| compound | space group | theory | remark | PtNi₃–FeNi₃ mixing energy (Pm3̄m endmembers as reference) [meV per atom] |
|---|---|---|---|---|
| Fe1 Ni6 Pt1 | #225 | TPSS | doubtful: it includes the strain energy of another functional's geometry | 14.39 |